Calculated properties

Formula  Symmetry  Method  Crystallographic density Dx [g/cm³]  Formation energy with respect to competing phases [meV per atom]
Rb2AgBiF6  Fm-3m  optB86b-vdW  4.99  69